DFT results

When the CH2C(O)CHNCHO/Cu(111) adsorption system is calculated with rev-vdW-DF2, the smallest bond length between C of the adsorbate and Cu of the surface is 2.09 Å, the smallest bond length between O of the adsorbate and Cu of the surface is 1.97 Å, the smallest bond length between N of the adsorbate and Cu of the surface is 2.06 Å, the maximum C-C bond length within the adsorbate is 1.46 Å, the longest C-O bond length in the adsorbate is 1.30 Å and the longest C-N bond length in the adsorbate is 1.43 Å.